DFT-r2SCAN gives tungsten on the silicon site near the SiO<sub>2</sub>/Si<sub>3</sub>N<sub>4</sub> interface (mixed N/O coordination (1 N, 3 O), 1.2 Å inside a-SiO<sub>2</sub> from interface 2) (remark: one site in one model; a metastable level in HSE06; includes a wider rearrangement of the stack; not converged with the cell's size; the same calculation in HSE06 missed its lab check) a (-1/-2) charge transition level above the a-Si<sub>3</sub>N<sub>4</sub> VBM of 2.67 eV. DFT-HSE06 gives interstitial hydrogen near the interface between amorphous Al<sub>2</sub>O<sub>3</sub> and the underlying amorphous Si<sub>3</sub>N<sub>4</sub> (distance to interface 2 = 2.4 Å, in a-Si<sub>3</sub>N<sub>4</sub>, CN(N) = 1 at q = +1, CN(Si) = 1 at q = -1) (remark: one site in one model; a metastable level; not converged with the cell's size; its depth differs with its charge; this method missed its lab check) a (+1/0) charge transition level above the a-Si<sub>3</sub>N<sub>4</sub> VBM of 4.38 eV, an E<sub>C</sub> − E<sub>t</sub> (+1/0, a-Si<sub>3</sub>N<sub>4</sub>) of 0.06 eV, a (+1/0) charge transition level above the a-Al<sub>2</sub>O<sub>3</sub> VBM of 6.52 eV and an E<sub>C</sub> − E<sub>t</sub> (+1/0, a-Al<sub>2</sub>O<sub>3</sub>) of -1.08 eV.